Rb3BN2 [#15] by r2SCAN → calculated density 3.79 g/cm^3, decomposition energy (negative if stable) 17 meV atom⁻¹, E_coh 3.49 eV/atom